Computed values

Calculations on Si2Sn [P3m1] (-2.4% biaxial strain parallel to (0001)) with CHGNet 0.3.0 (machine-learned potential) (remark: doubtful: it relaxed to a cell whose proportions differ from the given one's by over 8%) yield an average volume per atom of 24.3 Å³ per atom.
Experimentally, TiO2 (P42/mnm) has a formation enthalpy of -945 kJ/mol (rutile, 298 K). With PBE, we obtain for rutile TiO2 [P42/mnm] an enthalpy of formation of -3.00 eV/atom.
With PBEsol+D3(BJ)+SOC, we obtain for Al2AsSb [P-4m2] a m_e* of 0.15 m₀.
With PBE+U, we obtain for CaO6SrTi2 [Pmm2] (-1.5% biaxial strain parallel to (001)) (remark: doubtful: it relaxed to a cell whose proportions differ from the given one's by over 8%) an orientationally averaged effective hole mass (harmonic average) of 1.221 m₀, a total energy per atom referenced to zero strain of 6.305 meV per atom and a mean biaxial stress (tension positive) of -5.498 GPa.
Calculations on HNiO2 [C2/m] with LDA yield a net magnetization of 0.00 μB/atom.
Calculations on ordered Cd0.5Zn0.5O [R3m] (uniaxially strained by +3% along [0001]) with PBE (remark: without LO-TO splitting) yield a highest optical phonon frequency at Γ of 502 cm⁻¹.
With PBE, we obtain for N5Nb3V2 [Amm2] a D(E) averaged from about 0.2 eV below to about 0.2 eV above E_F of 0.144 states/eV per atom.
Calculations on Sn7Si [P3m1] (-1.5% biaxial strain in the (0001) plane) with LDA yield a total energy per atom referenced to zero strain of 5.287 meV per atom and a mean biaxial stress (tension positive) of -1.866 GPa.
With MACE-MPA-0 (machine-learned potential), we obtain for ordered PdGe0.25Si0.75 [Pm] an average volume per atom of 15.1 Å³ per atom.
With LDA, we obtain for Cd3In2GeO8 [Cm] (-3% uniaxial strain along [100]) a maximum first-shell bond length around oxygen of 2.218 angstrom and a mean ε_trans of 1.224 %.
Calculations on Gd2OsSi3 [P6_3/mmc] with PBE+U yield an a-axis lattice constant of 8.255 angstrom and a lattice constant c of 8.004 angstrom.
With GFN1-xTB (tight binding), we obtain for GeSi4C5 [I-4m2] (-1.2% uniaxial strain along [110]) a total energy per atom referenced to zero strain of 1.224 meV per atom and a tension-positive uniaxial stress of -2.825 GPa.